Task: estimate the DD-PBE0 on HSE06 geometries result for a defect pair of the H interstitial and Nb replacing Hf in m-hafnium(IV) oxide (charge +1, spin 1/2, about C1 symmetry, nucleus: Nb with 7 O at 2.05 to 2.20 Å and 1 H at 2.33 Å, part of the defect and with the most spin) (remark: not checked against measurements).
Answer: nuclear quadrupole coupling constant for niobium-93 -82.0 MHz